Simulation summary

La4Th [R-3m] | PBEsol with the coupling to phonons | γ: 59.17 mJ/(mol K²)